First-principles data

Calculations on ZrSnGe2 [Pmm2, no. 25] with r2SCAN meta-GGA yield a magnetization M of 0.00 μB/atom.
With r2SCAN meta-GGA, we obtain for CaY4Co4RuC5 [P42/m] a compression modulus of 126 GPa.
With r2SCAN+rVV10, we obtain for Mg3WP4 [P1] a volume per atom of 18.5 Å³/atom.
With r2SCAN meta-GGA, we obtain for monoclinic barium bismuthate [C2/m, no. 12] a G of 46 GPa and a Young's modulus of elasticity of 122 GPa.
With r2SCAN+rVV10, we obtain for Y2Cr2S5 [P2/c, no. 13] a ΔEf of -1.70 eV atom⁻¹.
With r2SCAN+rVV10, we obtain for MgMn3Te4 [P4/nmm] a magnetization M of 0.00 μB/atom.
With HSE06 hybrid DFT, we obtain for TlInSiF6 [Fmm2, no. 42] a computed Eg^dir of 3.83 eV.
Calculations on the RbTlBiF6(1 0 0) surface [P21/c, no. 14] with r2SCAN meta-GGA (remark: may be polar) yield a surface formation energy of 1.16 J/m^2.
Calculations on Sn2IrO6 [Cmmm, no. 65] with r2SCAN+rVV10 yield a ΔEf of -1.58 eV atom⁻¹.
With r2SCAN+rVV10, we obtain for LuY5Cu6Ge6 [P3m1, no. 156] (NSP calculation) a density of 7.13 g cm⁻³, an E_coh of 4.96 eV atom⁻¹ and a density of states at the Fermi level of 0.208 per eV per atom.
With a learned potential, on a structure that the potential relaxed and DFT didn't, we obtain for Hf6Mn3Ni [P4/mmm, no. 123] a MLIP-relaxed volume (no DFT relaxation) of 17.26 Å³/atom, a formation energy from a machine-learning potential on its own relaxed structure without DFT relaxation of -0.105 eV atom⁻¹ and a ΔE_MLIP vs. competing phases (MLIP-relaxed, not DFT-relaxed) of 96 meV atom⁻¹.
With r2SCAN meta-GGA, we obtain for the lanthanum zirconate pyrochlore(2 1 1) surface a surface formation energy of 1.71 J/m^2.